Computed values

| Formula | Symmetry | Functional | Absorption cross section per particle volume (C<sub>abs</sub>/V) for a small sphere immersed in water, 400 to 700 nm [μm²/μm³] | Absorption cross section per particle volume (C<sub>abs</sub>/V) for a small sphere immersed in water, 700 to 1350 nm [μm²/μm³] |
|---|---|---|---|---|
| Sr2Au2Ga | C2/m | r2SCAN meta-GGA | 27 | 6.8 |